- L10 MnGa, +3% uniaxial strain along [110], other dimensions held: PBEsol+DMFT (remark: not the ground state) largest long-lived d-shell local moment in the paramagnetic state 2.515 Bohr magnetons, largest equal-time local magnetic moment of any d shell 2.944 Bohr magnetons